First-principles data

- corundum (Al2O3), Ge_Al-Ge_Al pair, charge -1, spin 1/2, about C1 symmetry, nucleus: Al with 6 O at 1.82 to 1.99 Å, 2.85 Å from the atom with the most spin: PBEsol on HSE06 geometries (remark: this charge is never the stable one) aluminum-27 nuclear quadrupole coupling eQV_zz/h 3.12 MHz, local spin population from Voronoi analysis -0.001 electrons
- amorphous In-Ga-Zn-O (In:Ga:Zn = 1:1:2), Zn atom (bonded to 4 O; 3.82 Å from the defect) at an O vacancy (charge +2; the missing O was bonded to 1 In and 2 Ga; nearest metals Ga at 1.8 Å, In at 2.4 Å, Ga at 2.7 Å, Ga at 3.2 Å and In at 3.6 Å): HSE06 on r²SCAN geometries (remark: such values missed their lab check; a learned potential made the glass) C_Q (e²qQ/h) of ⁶⁷Zn 19.0 MHz
- Ar at the Σ17 (410)[001] symmetric tilt grain boundary in fcc Cu, one solute atom per 0.79 nm²: RPBE (remark: only its sign in r2SCAN was checked against measurements) change in ideal work of separation per segregant atom, Rice-Wang thermodynamic model, segregant remaining at its as-fractured site (negative if embrittling) -3.46 eV
- α-Ge, C_Ge-C_Ge pair, spin magnetic moments of 1 and 0 μB in charge states -1 and -2, respectively: HISS + one-dimensional multiphonon theory with HSE06 coupling (remark: the spin is unsure; the pair isn't bound at some charges; from an extrapolated curve; other routes probably dominate; such values missed their lab check badly, and real capture can be far faster) hole trapping cross-section at 300 K, direct multiphonon mechanism, trap charge -2 before capture 4.6e-23 cm²
- m-HfO2, Ba_Hf-Nb_Hf pair, charge -1, atom: Nb with 7 O at 1.87 to 2.37 Å, part of the defect: HSE06 ΔSCF on r²SCAN geometries (remark: such values missed their lab check, which had only other elements) Nb 3d binding energy minus that of niobium substituting for hafnium in charge state +1 -0.77 eV
- 4H-SiC, Mg_Si-Si_C pair, 4H polytype, charge +3, spin 1/2, on the quasi-cubic site of C and the quasi-cubic site of Si, about Cs symmetry, nucleus: Si with 4 C at 1.86 to 1.89 Å, 2.86 Å from the atom with the most spin, mean of 3 alike: PBEsol on HSE06 geometries local spin population from Voronoi analysis 0.017 electrons
- interstitial Si inside the layer of free-standing monolayer WSi2N4: r²SCAN+rVV10 thermodynamically stable charge state with the Fermi level at mid-gap 0.00 e
- a regular C-C bond with added S near the interface of SiO2 on the polar faces of 4H-SiC (model 4), 1.1 Å into the 4H-SiC from interface 1, the Si face, (0001), of 4H-SiC against SiO2: HSE06 hybrid DFT (remark: one site in one model; a metastable level; the defect moves or rebonds away from this site; this method missed its lab check) ε(+2/+1) − E_VBM, 4H-SiC 0.23 eV, ε(+1/0) − E_VBM, 4H-SiC 0.13 eV
- (2×1)-reconstructed Si0.5Ge0.5(100) surface with each dimer atom terminated by one chlorine atom, etch step H(g) → H (on the site's neighbour Si), with the surface's Ge-Si parted (the first reaction of H• near the Ge-Si back bond of (*Si)2(*SiCl)GeCl), near the site: one Si that starts bonded to Si at 2.34, Ge at 2.39, Ge at 2.40 and Ge at 2.40 Å, 1.22 nm² cell: HSE06-D3(BJ)//r²SCAN+rVV10 with a ωB97M-V cluster correction (remark: not checked against measurements; one random arrangement of the alloy) energy change on adsorption of the intact reactant (negative if bound) -0.02 eV, ΔE (separated reactants → product) -1.13 eV
- I-precovered (5.5 atoms/nm²), Si-terminated C54-TiSi2(111) with adsorbed Ti(C6H6)2, cell cross-section 1.82 nm^2: RPBE//rev-vdW-DF2 (remark: the same calculation in rev-vdW-DF2 missed its lab check on clean surfaces) adsorption energy, with more negative values meaning stronger binding 0.21 eV
- TiCl4* + Al* → TiCl3* + AlCl* on Al-terminated Al3Ti(110) with an Al precoverage of 17.1 per nm², cell cross-section 1.4 nm^2: optB88-vdW//rev-vdW-DF2 (remark: the same calculation in rev-vdW-DF2 missed its lab check on clean surfaces' barriers; includes a transfer of charge that depends on the cell, and is probably overstated; the surface itself rearranges; the layer rearranges into a higher form than its reference, and a lower one may exist; the path may rise further; only an estimate, as no saddle converged) transition-state energy relative to the separately adsorbed reactants 0.37 eV
- wurtzite GaN, B_Ga-Ga_i pair, charge 0, spin 1/2, about Cs symmetry, nucleus: N with 4 Ga at 1.94 to 1.95 Å, 3.74 Å from the atom with the most spin, mean of 2 alike: DD-PBE0 on HSE06 geometries ¹⁴N isotropic hyperfine coupling constant 9.63 MHz, ¹⁴N dipolar HFCC A_dip (A∥ = A_iso + 2A_dip) 1.36 MHz, quadrupolar coupling constant CQ for nitrogen-14 0.46 MHz, local spin population from Voronoi analysis 0.027 electrons
- adsorbate-free Mo(110), band of the symmetric Mo-C stretch of CH bonded to two C and two Mo (mixed with the Mo-C stretch of CH bonded to two C and Mo; skeletal bend at CH bonded to two C and two Mo; one mode per cell) at the reacting site after the step RuCp2 → Ru(C5H5)* + C5H5*, supercell cross-section 1.1 nm²: r²SCAN+rVV10 (remark: the product may have lower forms) mean internuclear distance r of the bonds taking part in the stretch 2.355 Å, Cartesian interatomic force constant along the bond 2.9 eV/Å², share of the assigned vibration in the band 34 %
- the reaction Al(CH3)F2* → AlF2* + CH3* on Pt(111): rev-vdW-DF2 (remark: this method puts whole depositions too far uphill; a bond is so stretched that an adsorbate may be little more than its pieces) reaction energy at infinite separation of the adsorbed species -0.34 eV
- cubic Sc2O3, F_O-Zr_Sc pair, minimum-energy configuration at every charge state: DD-r²SCAN (remark: not checked against measurements) defect relaxation volume for q = 0 7.0 Å3, lowest (most negative or least positive) strain derivative of the formation energy among defect orientations, (001) biaxial tension, q = 0 -102 meV/%, (dE_f/dε_∥)_max over orientations, (001) biaxial strain, tension positive, q = 0 -88 meV/%, minimum ∂E_form/∂ε over orientations, uniaxial tension along [110] with lateral relaxation, charge state 0 -50 meV/%, strain derivative of the defect formation energy for uniaxial stress along [110] (tensile strain positive), charge state 0, maximum over defect orientations -17 meV/%
- the reaction CH3CH2I* → CH3CHI* + H* on Rh(111) precovered with 9.9 F per nm², 1.01 nm² cell: optB88-vdW//rev-vdW-DF2 (remark: the same calculation in rev-vdW-DF2 missed its lab check on clean surfaces' barriers; an adsorbed state may be short-lived) reverse activation energy relative to the separately adsorbed products 0.54 eV